DFT results

r2SCAN+U gives NH$_{4}$CuCl$_{3}$ (space group P$\bar{4}$m2) a per-atom electron population of the occupied N(2p) states of 4.2, an occupied N 2p band center relative to the Fermi level of -7.99 eV, a per-atom electron population of the occupied H(1s) states of 0.5, an occupied H 1s band center relative to the Fermi level of -7.99 eV, a per-atom electron population of the occupied Cu(3d) states of 9.5 and an occupied Cu 3d band center relative to the Fermi level of -3.21 eV. DFT (r2SCAN) predicts that Ti$_{6}$Ni$_{5}$Ga (space group P$\bar{1}$) has a per-atom electron population of the occupied Ti(3d) states of 2.9, an occupied Ti 3d band center relative to the Fermi level of -2.00 eV, a per-atom electron population of the occupied Ni(3d) states of 8.8, an occupied Ni 3d band center relative to the Fermi level of -2.44 eV, a per-atom electron population of the occupied Ga(4s) states of 1.3 and an occupied Ga 4s band center relative to the Fermi level of -7.19 eV. DFT (r2SCAN) predicts that Sc2V4Fe3C3 (space group C2/c) has a per-atom electron population of the occupied Sc(3d) states of 1.9, an occupied Sc 3d band center relative to the Fermi level of -2.27 eV, a per-atom electron population of the occupied V(3d) states of 3.9, an occupied V 3d band center relative to the Fermi level of -2.48 eV, a per-atom electron population of the occupied Fe(3d) states of 6.7 and an occupied Fe 3d band center relative to the Fermi level of -2.50 eV. DFT (r2SCAN) gives Am$_{2}$Pd$_{2}$Zn (space group Immm) a per-atom electron population of the occupied Am(6d) states of 1.9, an occupied Am 6d band center relative to the Fermi level of -2.48 eV, a per-atom electron population of the occupied Am(5f) states of 6.7, an occupied Am 5f band center relative to the Fermi level of -0.56 eV, a per-atom electron population of the occupied Pd(4d) states of 9.3 and an occupied Pd 4d band center relative to the Fermi level of -3.27 eV. DFT (r2SCAN) gives GdYPt$_{4}$Sn$_{2}$ (space group P$\bar{6}$m2) a per-atom electron population of the occupied Gd(5d) states of 2.1, an occupied Gd 5d band center relative to the Fermi level of -2.90 eV, a per-atom electron population of the occupied Gd(4f) states of 7.1, an occupied Gd 4f band center relative to the Fermi level of -5.00 eV, a per-atom electron population of the occupied Y(4d) states of 2.0 and an occupied Y 4d band center relative to the Fermi level of -2.88 eV. DFT (r2SCAN) predicts that MgZrPdAg (space group F$\bar{4}$3m) has a per-atom electron population of the occupied Zr(4d) states of 3.2, an occupied Zr 4d band center relative to the Fermi level of -2.11 eV, a per-atom electron population of the occupied Pd(4d) states of 9.3, an occupied Pd 4d band center relative to the Fermi level of -3.36 eV, a per-atom electron population of the occupied Ag(4d) states of 9.7 and an occupied Ag 4d band center relative to the Fermi level of -5.55 eV. r2SCAN+rVV10 predicts that C$_{20}$H$_{16}$Cd$_{2}$N$_{10}$O$_{16}$ (space group P$\bar{1}$) has a per-atom electron population of the occupied Cd(4d) states of 10, an occupied Cd 4d band centre relative to the VBM of -6.44 eV, a per-atom electron population of the occupied C(2p) states of 2.5, an occupied C 2p band centre relative to the VBM of -5.37 eV, a per-atom electron population of the occupied O(2p) states of 4.6 and an occupied O 2p band centre relative to the VBM of -3.63 eV. DFT (r2SCAN) gives AuCu3-type YIn$_{3}$ a per-atom electron population of the occupied Y(4d) states of 2.4, an occupied Y 4d band center relative to the Fermi level of -2.20 eV, a per-atom electron population of the occupied In(5s) states of 1.1, an occupied In 5s band center relative to the Fermi level of -5.52 eV, a per-atom electron population of the occupied In(5p) states of 2.0 and an occupied In 5p band center relative to the Fermi level of -3.12 eV. DFT (r2SCAN) gives ZrNbSnC (space group P$\bar{3}$m1) a per-atom electron population of the occupied Sn(5p) states of 2.7, an occupied Sn 5p band center relative to the Fermi level of -3.25 eV, a per-atom electron population of the occupied C(2p) states of 3.2 and an occupied C 2p band center relative to the Fermi level of -4.00 eV. r2SCAN+rVV10 predicts that Rb$_{2}$GeSb$_{2}$ (space group Ibam) has a per-atom electron population of the occupied Rb(4p) states of 6.0, an occupied Rb 4p band centre relative to the VBM of -12.06 eV, a per-atom electron population of the occupied Ge(4s) states of 1.4, an occupied Ge 4s band centre relative to the VBM of -8.86 eV, a per-atom electron population of the occupied Ge(4p) states of 2.7 and a per-atom electron population of the occupied Sb(5s) states of 1.7. DFT (r2SCAN) gives Sr2MgCuZn2 (space group Ibam) a per-atom electron population of the occupied Cu(3d) states of 9.9, an occupied Cu 3d band center relative to the Fermi level of -3.00 eV, a per-atom electron population of the occupied Zn(3d) states of 10 and an occupied Zn 3d band center relative to the Fermi level of -7.31 eV. DFT (r2SCAN) gives CoNi$_{4}$Ga$_{5}$ (space group P4/mmm) a per-atom electron population of the occupied Ga(4p) states of 2.4 and an occupied Ga 4p band center relative to the Fermi level of -4.78 eV. DFT (r2SCAN) gives SrZnIn (space group P$\bar{6}$m2) a per-atom electron population of the occupied Zn(3d) states of 10, an occupied Zn 3d band center relative to the Fermi level of -7.33 eV, a per-atom electron population of the occupied In(5s) states of 1.6, an occupied In 5s band center relative to the Fermi level of -5.43 eV, a per-atom electron population of the occupied In(5p) states of 3.3 and an occupied In 5p band center relative to the Fermi level of -1.64 eV. r2SCAN+rVV10 gives Li2Tl3NpSe6 (space group C2/m) a per-atom electron population of the occupied Tl(6s) states of 1.7, an occupied Tl 6s band center relative to the Fermi level of -4.49 eV, a per-atom electron population of the occupied Tl(6p) states of 1.1, a per-atom electron population of the occupied Np(6d) states of 2.6, a per-atom electron population of the occupied Np(5f) states of 3.9 and an occupied Np 5f band center relative to the Fermi level of -1.25 eV. DFT (r2SCAN) predicts that Ru$_{2}$HfIn (space group P4/mmm) has a per-atom electron population of the occupied In(5p) states of 2.2 and an occupied In 5p band center relative to the Fermi level of -3.16 eV. r2SCAN+rVV10 predicts that Pd(AsF$_{6}$)$_{2}$ (space group P$\bar{1}$) has a per-atom electron population of the occupied Pd(4d) states of 8.4, an occupied Pd 4d band centre relative to the VBM of -1.35 eV, a per-atom electron population of the occupied As(4s) states of 0.6, an occupied As 4s band centre relative to the VBM of -11.00 eV, a per-atom electron population of the occupied As(4p) states of 0.9 and an occupied As 4p band centre relative to the VBM of -7.17 eV. DFT (r2SCAN) predicts that PbMgTeO$_{6}$ (space group P$\bar{3}$1c) has a per-atom electron population of the occupied Te(5p) states of 1.2, an occupied Te 5p band centre relative to the VBM of -5.04 eV, a per-atom electron population of the occupied O(2p) states of 5.0 and an occupied O 2p band centre relative to the VBM of -2.22 eV. r2SCAN+rVV10 predicts that Ba$_{4}$BiTe$_{2}$Br (space group I4/mmm) has a per-atom electron population of the occupied Te(5s) states of 1.9, an occupied Te 5s band centre relative to the VBM of -10.52 eV, a per-atom electron population of the occupied Te(5p) states of 5.4, an occupied Te 5p band centre relative to the VBM of -2.24 eV, a per-atom electron population of the occupied Br(4p) states of 5.8 and an occupied Br 4p band centre relative to the VBM of -4.76 eV. DFT (r2SCAN) predicts that ThCu$_{2}$P$_{2}$ (space group P$\bar{3}$m1) has a per-atom electron population of the occupied Th(6d) states of 2.7, a per-atom electron population of the occupied Th(5f) states of 0.6, an occupied Th 5f band centre relative to the VBM of -2.02 eV, a per-atom electron population of the occupied Cu(3d) states of 9.7, an occupied Cu 3d band centre relative to the VBM of -3.16 eV and a per-atom electron population of the occupied P(3p) states of 4.0. DFT (r2SCAN) predicts that HfNbMnFe (space group P4mm) has a per-atom electron population of the occupied Hf(5d) states of 3.2, an occupied Hf 5d band center relative to the Fermi level of -2.29 eV, a per-atom electron population of the occupied Nb(4d) states of 4.3, an occupied Nb 4d band center relative to the Fermi level of -2.59 eV, a per-atom electron population of the occupied Mn(3d) states of 6.0 and an occupied Mn 3d band center relative to the Fermi level of -1.50 eV. r2SCAN+U gives Li$_{2}$NiP$_{2}$O$_{7}$ (space group P2$_{1}$) a per-atom electron population of the occupied Ni(3d) states of 8.2, an occupied Ni 3d band centre relative to the VBM of -2.08 eV, a per-atom electron population of the occupied P(3p) states of 1.1, an occupied P 3p band centre relative to the VBM of -5.42 eV, a per-atom electron population of the occupied O(2p) states of 5.1 and an occupied O 2p band centre relative to the VBM of -3.05 eV. DFT (r2SCAN) gives Ag$_{2}$Au$_{2}$Ge (space group C2/m) a per-atom electron population of the occupied Ag(4d) states of 9.8, an occupied Ag 4d band center relative to the Fermi level of -4.82 eV, a per-atom electron population of the occupied Au(5d) states of 9.7, an occupied Au 5d band center relative to the Fermi level of -4.76 eV, a per-atom electron population of the occupied Ge(4s) states of 1.8 and an occupied Ge 4s band center relative to the Fermi level of -8.30 eV. r2SCAN+rVV10 gives HfGeTe4 (space group Cmc21) a per-atom electron population of the occupied Te(5p) states of 4.2 and an occupied Te 5p band centre relative to the VBM of -2.94 eV. r2SCAN+rVV10 gives RbZnCl$_{3}$ (space group Cmc2$_{1}$) a per-atom electron population of the occupied Rb(4p) states of 6.0, an occupied Rb 4p band centre relative to the VBM of -8.59 eV, a per-atom electron population of the occupied Zn(3d) states of 10, an occupied Zn 3d band centre relative to the VBM of -4.86 eV, a per-atom electron population of the occupied Cl(3p) states of 5.7 and an occupied Cl 3p band centre relative to the VBM of -1.23 eV. DFT (r2SCAN) gives ThZrGe$_{2}$O$_{8}$ (space group I$\bar{4}$m2) a per-atom electron population of the occupied Ge(4s) states of 0.5, an occupied Ge 4s band centre relative to the VBM of -6.79 eV, a per-atom electron population of the occupied Ge(4p) states of 0.9, an occupied Ge 4p band centre relative to the VBM of -3.85 eV, a per-atom electron population of the occupied O(2p) states of 4.9 and an occupied O 2p band centre relative to the VBM of -2.16 eV. r2SCAN+rVV10 gives C$_{14}$H$_{11}$NO$_{3}$ (space group P2$_{1}$) a per-atom electron population of the occupied N(2p) states of 1.9 and an occupied N 2p band centre relative to the VBM of -7.81 eV. r2SCAN+rVV10 predicts that C$_{5}$H$_{4}$N$_{2}$O$_{5}$Sr (space group P2$_{1}$/c) has a per-atom electron population of the occupied H(1s) states of 0.5 and an occupied H 1s band centre relative to the VBM of -6.79 eV. DFT (r2SCAN) predicts that NdRu4Sb12 (space group No. 204) has a per-atom electron population of the occupied Nd(5d) states of 2.1, an occupied Nd 5d band center relative to the Fermi level of -2.60 eV, a per-atom electron population of the occupied Ru(4d) states of 7.6, an occupied Ru 4d band center relative to the Fermi level of -1.90 eV, a per-atom electron population of the occupied Sb(5s) states of 1.6 and an occupied Sb 5s band center relative to the Fermi level of -9.08 eV. r2SCAN+rVV10 gives C$_{12}$H$_{11}$Cl$_{2}$N$_{5}$O$_{2}$ (space group P$\bar{1}$) a per-atom electron population of the occupied C(2p) states of 2.6, an occupied C 2p band centre relative to the VBM of -5.21 eV, a per-atom electron population of the occupied H(1s) states of 0.7, an occupied H 1s band centre relative to the VBM of -5.83 eV, a per-atom electron population of the occupied O(2p) states of 4.4 and an occupied O 2p band centre relative to the VBM of -3.98 eV. DFT (r2SCAN) gives LaPd$_{2}$Au (space group R$\bar{3}$m) a per-atom electron population of the occupied Au(5d) states of 9.6 and an occupied Au 5d band center relative to the Fermi level of -4.47 eV. r2SCAN+rVV10 predicts that Ag(NH$_{3}$)Br (space group P2$_{1}$/m) has a per-atom electron population of the occupied Br(4p) states of 5.6 and an occupied Br 4p band centre relative to the VBM of -2.18 eV. DFT (r2SCAN) gives ScCu$_{6}$In$_{6}$ (space group Immm) a per-atom electron population of the occupied Sc(3d) states of 2.0, an occupied Sc 3d band center relative to the Fermi level of -1.65 eV, a per-atom electron population of the occupied Cu(3d) states of 9.7, an occupied Cu 3d band center relative to the Fermi level of -3.39 eV, a per-atom electron population of the occupied In(5s) states of 1.2 and an occupied In 5s band center relative to the Fermi level of -5.99 eV.